compound  symmetry  system  theory  result
Na5SrSnSb  R3m  -  r²SCAN  mass density 3.18 g/cm³; decomposition energy (negative if stable) 53 meV per atom; cohesive energy 2.08 eV per atom
orthorhombic Ag2CuAsS4  #31  temperature: 300  r²SCAN  κ_L along the highest-κ direction at 300 K (r2SCAN, BTE) 0.75 W/m·K; r2SCAN BTE phonon thermal conductivity κ_ph in the direction of poorest heat conduction at 300 K 0.49 W/m·K; max/min LTC anisotropy at 300 K (DFT-r2SCAN + BTE) 1.51; average lattice thermal conductivity κ_L at 300 K without isotope scattering (Boltzmann transport equation, r2SCAN) 0.64 W/m·K; ⟨Γ/ω⟩ (phonon BTE, r2SCAN, 300 K) 6.6 %; r2SCAN BTE coherent share of κ_lat at 300 K 23 %
rhombohedral NiHfS2Br2  #166  -  r2SCAN+rVV10  electron density-of-states effective mass 2.50 mₑ; m*_e along the lightest axis 0.47 mₑ; electron effective mass in the heaviest direction 21.01 mₑ; energy separation to the next conduction band at the CBM 0.67 eV; m*_DOS,h 1.97 mₑ; lowest hole effective mass in any crystal direction 1.15 mₑ
GeP2  Pmc21  -  HSE  calculated E_gap 1.86 eV